## tetragonal BaSrBiSb5 (barium strontium bismuth antimonide) in P4/mmm, No. 123
PBEsol results
remark: doubtful
electronic density of states near the Fermi level (within about 0.4 eV): 0.591 states/eV per atom

## tetragonal PNbS4 in I-4, No. 82, (100) surface, d_slab = 11.3 Å
PBEsol results
remark: doubtful: the cells may differ in a second way, such as a distortion that only some of them made, so their differences needn't come from the stated change
surface energy: -0.10 J/m²

## 2H-CuInO2 in P63/mmc, No. 194, (11-20) surface, d_slab = 8.4 Å
LDA+U results
calculated energy gap: 0.34 eV

## hexagonal ordered Ta0.5Nb0.5C in P-6m2, No. 187
PBE results
electronic density of states near the Fermi level (within about 0.4 eV): 0.758 states/eV per atom

## rhombohedral Ag2Cu3Cl4Br in R3m, No. 160, (11-20) surface, d_slab = 3.9 Å
LDA results
VBM depth below vacuum: 5.27 eV

## orthorhombic Fe3CoB2 (iron cobalt boride) in Fmm2, No. 42, (110) surface, d_slab = 5.4 Å
PBE results
mean NN distance: 2.056 angstrom
slab thickness d between the centres of the outermost atoms: 4.711 angstrom
separation of the closest pair of atoms: 1.971 angstrom

## wurtzite GaAs in P63mc, (10-10) surface, 3.4 Å film
revPBE+D3(BJ) results
E_vac − E_CBM: 3.26 eV
measured: GaAs (F-43m): electron affinity = 4.05 eV (revised for more recent band gap values)

## Pt5InP in P4/mmm, neutral O interstitial, 28-atom cell
WC results
electronic density of states near the Fermi level (within about 0.4 eV): 0.321 states/eV per atom